Simulation summary

Within DD-RSH-CAM with spin-orbit coupling, SrSnS2 (#14) is found to have a calculated band gap of 1.98 eV.

Within DFT-HSE06, KSbO2 (#15) is found to have a calculated band gap of 2.93 eV.

Within GW (G₀W₀@r2SCAN), LiAlTiO4 (Imma) is found to have a calculated band gap of 5.24 eV.

Within r2SCAN+U, BaLaFeO3 (#166) is found to have a calculated band gap of 0.56 eV.